Calculated properties

LaY₂Co₄Ga₂ [C2/m], +2.25% axial strain in the [001] direction
functional: DFT (r2SCAN)
atomic volume: 19 A^3/atom